First-principles data

[r2SCAN] CrIr (Cmmm): unscreened Drude plasma frequency ħω_p = 3.63 eV, minimum principal-axis bare plasma energy ħω_p,min = 2.64 eV, first (lowest) plasmon energy = 12.20 eV, solar absorptivity of the opaque material = 40 %, luminous transmittance T_lum for a 10 nm thin film = 12 %, hyperbolic bandwidth = 0.00 eV
[r2SCAN] SrAuZn (Pnma): unscreened Drude plasma frequency ħω_p = 4.56 eV, minimum principal-axis bare plasma energy ħω_p,min = 3.35 eV, first (lowest) plasmon energy = 8.36 eV, plasmonic quality factor −ε_1/ε_2 at 633 nm = 0.14, solar absorptivity of the opaque material = 36 %, luminous transmittance T_lum for a 10 nm thin film = 28 %
[r2SCAN] BaNiIn4 (Cmcm): unscreened Drude plasma frequency ħω_p = 4.50 eV, minimum principal-axis bare plasma energy ħω_p,min = 3.49 eV, first (lowest) plasmon energy = 11.22 eV, plasmonic quality factor −ε_1/ε_2 at 633 nm = 0.60, solar absorptivity of the opaque material = 32 %, luminous transmittance T_lum for a 10 nm thin film = 24 %
[r2SCAN] Mg6Rh5Ag (Cmmm): unscreened Drude plasma frequency ħω_p = 5.20 eV, minimum principal-axis bare plasma energy ħω_p,min = 4.76 eV, first (lowest) plasmon energy = 14.84 eV, plasmonic quality factor −ε_1/ε_2 at 633 nm = 0.49, solar absorptivity of the opaque material = 35 %, luminous transmittance T_lum for a 10 nm thin film = 30 %
[r2SCAN] Hf3Ru2Pt (P4/mmm): unscreened Drude plasma frequency ħω_p = 5.10 eV, minimum principal-axis bare plasma energy ħω_p,min = 4.68 eV, first (lowest) plasmon energy = 12.69 eV, plasmonic quality factor −ε_1/ε_2 at 633 nm = 0.09, solar absorptivity of the opaque material = 43 %, luminous transmittance T_lum for a 10 nm thin film = 32 %
[r2SCAN] ordered Pt2Sn0.5Si0.5 (R-3m): unscreened Drude plasma frequency ħω_p = 6.18 eV, minimum principal-axis bare plasma energy ħω_p,min = 5.85 eV, first (lowest) plasmon energy = 19.34 eV, plasmonic quality factor −ε_1/ε_2 at 633 nm = 0.42, solar absorptivity of the opaque material = 36 %, luminous transmittance T_lum for a 10 nm thin film = 23 %
[r2SCAN] ZrRu4Zn2Ge (P4/mmm): unscreened Drude plasma frequency ħω_p = 4.66 eV, minimum principal-axis bare plasma energy ħω_p,min = 4.30 eV, first (lowest) plasmon energy = 19.30 eV, solar absorptivity of the opaque material = 43 %, luminous transmittance T_lum for a 10 nm thin film = 31 %, hyperbolic bandwidth = 0.00 eV
[r2SCAN] La3YGa4 (P4/mmm): unscreened Drude plasma frequency ħω_p = 3.39 eV, minimum principal-axis bare plasma energy ħω_p,min = 2.64 eV, first (lowest) plasmon energy = 12.71 eV, plasmonic quality factor −ε_1/ε_2 at 633 nm = 0.24, solar absorptivity of the opaque material = 38 %, luminous transmittance T_lum for a 10 nm thin film = 18 %
[r2SCAN] RhGaGe2 (Cmcm): unscreened Drude plasma frequency ħω_p = 3.62 eV, minimum principal-axis bare plasma energy ħω_p,min = 2.47 eV, first (lowest) plasmon energy = 17.92 eV, solar absorptivity of the opaque material = 44 %, luminous transmittance T_lum for a 10 nm thin film = 15 %, hyperbolic bandwidth = 0.01 eV
[r2SCAN] GdNiSn (Pnma): unscreened Drude plasma frequency ħω_p = 2.87 eV, minimum principal-axis bare plasma energy ħω_p,min = 2.16 eV, first (lowest) plasmon energy = 14.83 eV, solar absorptivity of the opaque material = 51 %, luminous transmittance T_lum for a 10 nm thin film = 30 %, hyperbolic bandwidth = 0.00 eV
[r2SCAN] YFeNi4 (Cmmm): unscreened Drude plasma frequency ħω_p = 4.26 eV, minimum principal-axis bare plasma energy ħω_p,min = 4.18 eV, first (lowest) plasmon energy = 13.56 eV, plasmonic quality factor −ε_1/ε_2 at 633 nm = 0.30, solar absorptivity of the opaque material = 36 %, luminous transmittance T_lum for a 10 nm thin film = 22 %
[r2SCAN] NiAuSn (Pnma): unscreened Drude plasma frequency ħω_p = 4.92 eV, minimum principal-axis bare plasma energy ħω_p,min = 4.13 eV, first (lowest) plasmon energy = 13.27 eV, plasmonic quality factor −ε_1/ε_2 at 633 nm = 0.19, solar absorptivity of the opaque material = 38 %, luminous transmittance T_lum for a 10 nm thin film = 26 %
[r2SCAN] Sr3PdCu (P21/m): unscreened Drude plasma frequency ħω_p = 3.17 eV, minimum principal-axis bare plasma energy ħω_p,min = 2.81 eV, first (lowest) plasmon energy = 6.83 eV, plasmonic quality factor −ε_1/ε_2 at 633 nm = 0.53, solar absorptivity of the opaque material = 45 %, luminous transmittance T_lum for a 10 nm thin film = 46 %
[r2SCAN] LaIrSn2 (Cmcm): unscreened Drude plasma frequency ħω_p = 3.64 eV, minimum principal-axis bare plasma energy ħω_p,min = 3.52 eV, first (lowest) plasmon energy = 14.12 eV, solar absorptivity of the opaque material = 49 %, luminous transmittance T_lum for a 10 nm thin film = 27 %, hyperbolic bandwidth = 0.00 eV
[r2SCAN] Mg4PdSb (C2/c): unscreened Drude plasma frequency ħω_p = 3.37 eV, minimum principal-axis bare plasma energy ħω_p,min = 2.91 eV, first (lowest) plasmon energy = 11.71 eV, plasmonic quality factor −ε_1/ε_2 at 633 nm = 0.16, solar absorptivity of the opaque material = 40 %, luminous transmittance T_lum for a 10 nm thin film = 20 %
[r2SCAN+rVV10] Th5PSe4 (I4/mmm): unscreened Drude plasma frequency ħω_p = 5.13 eV, minimum principal-axis bare plasma energy ħω_p,min = 4.93 eV, first (lowest) plasmon energy = 13.06 eV, plasmonic quality factor −ε_1/ε_2 at 633 nm = 1.5, solar absorptivity of the opaque material = 34 %, luminous transmittance T_lum for a 10 nm thin film = 63 %
[r2SCAN] Cu2Au7Al2 (Immm): unscreened Drude plasma frequency ħω_p = 6.58 eV, minimum principal-axis bare plasma energy ħω_p,min = 6.11 eV, first (lowest) plasmon energy = 12.43 eV, plasmonic quality factor −ε_1/ε_2 at 633 nm = 1.2, solar absorptivity of the opaque material = 27 %, luminous transmittance T_lum for a 10 nm thin film = 36 %
[r2SCAN] LaNiRhSbAs (P4/nmm): unscreened Drude plasma frequency ħω_p = 2.85 eV, minimum principal-axis bare plasma energy ħω_p,min = 2.11 eV, first (lowest) plasmon energy = 16.01 eV, solar absorptivity of the opaque material = 46 %, luminous transmittance T_lum for a 10 nm thin film = 27 %, hyperbolic bandwidth = 0.00 eV
[r2SCAN] IrPdAl2 (P4/mmm): unscreened Drude plasma frequency ħω_p = 6.66 eV, minimum principal-axis bare plasma energy ħω_p,min = 5.29 eV, first (lowest) plasmon energy = 20.03 eV, plasmonic quality factor −ε_1/ε_2 at 633 nm = 0.60, solar absorptivity of the opaque material = 37 %, luminous transmittance T_lum for a 10 nm thin film = 49 %
[r2SCAN] Mg2Pd5Sn (Pbam): unscreened Drude plasma frequency ħω_p = 3.72 eV, plasmonic quality factor −ε_1/ε_2 at 633 nm = 0.62, solar absorptivity of the opaque material = 35 %, luminous transmittance T_lum for a 10 nm thin film = 25 %, hyperbolic bandwidth = 0.00 eV, ⟨ε_2^inter⟩ (800–2500 nm) = 47
[r2SCAN] Sc2Rh5B4 (Fmmm): unscreened Drude plasma frequency ħω_p = 3.26 eV, minimum principal-axis bare plasma energy ħω_p,min = 2.69 eV, first (lowest) plasmon energy = 13.59 eV, plasmonic quality factor −ε_1/ε_2 at 633 nm = 0.03, solar absorptivity of the opaque material = 45 %, luminous transmittance T_lum for a 10 nm thin film = 24 %
[r2SCAN] Ti2Nb2Ir (I4/mmm): unscreened Drude plasma frequency ħω_p = 5.18 eV, minimum principal-axis bare plasma energy ħω_p,min = 2.85 eV, first (lowest) plasmon energy = 11.20 eV, plasmonic quality factor −ε_1/ε_2 at 633 nm = 0.37, solar absorptivity of the opaque material = 34 %, luminous transmittance T_lum for a 10 nm thin film = 18 %
[r2SCAN] ScZrCu (I4mm): unscreened Drude plasma frequency ħω_p = 3.28 eV, minimum principal-axis bare plasma energy ħω_p,min = 2.27 eV, first (lowest) plasmon energy = 14.35 eV, plasmonic quality factor −ε_1/ε_2 at 633 nm = 0.04, solar absorptivity of the opaque material = 40 %, luminous transmittance T_lum for a 10 nm thin film = 22 %
[r2SCAN] ZrRuAl2 (P4/mmm): unscreened Drude plasma frequency ħω_p = 5.16 eV, minimum principal-axis bare plasma energy ħω_p,min = 4.71 eV, first (lowest) plasmon energy = 18.66 eV, solar absorptivity of the opaque material = 47 %, luminous transmittance T_lum for a 10 nm thin film = 39 %, hyperbolic bandwidth = 0.00 eV